Simulation summary

PtS2 in P-3m1, -1% biaxial strain in the (0001) plane; rVV10; calculated minimum vertical band gap: 0.757 eV